Calculated properties

platinum (Fm-3m), I interstitial, alternative low-energy site, I coordinated by 6 Pt, 1.97 Å from the nearest ideal Pt position; r2SCAN (remark: run without spin, though r2SCAN would give the crystal moments); minimum I-Pt distance 2.42 Å